Computed values

| compound | system | method | remark | solution energy (taking up bixbyite Gd2O3 and giving off monoclinic HfO2) [eV per Gd] | change on doping in the vacuum-level step (face near the dopants minus far face) [eV] |
|---|---|---|---|---|---|
| unsupported 6-cation-layer Hf$_{0.5}$Zr$_{0.5}$O$_{2}$ (101) slab cleaved from the tetragonal P42/nmc phase | indexed on a 3.6 × 3.6 × 5.2 Å cell, Hf and Zr in alternate planes, bare, doped with 2 Gd for Hf and 1 O vacancy per 45 Å² cell, dopants in the outermost cation layer | r2SCAN on r2SCAN+rVV10 geometries | not checked against measurements; the doped film is only metastable | -0.943 | -0.14 |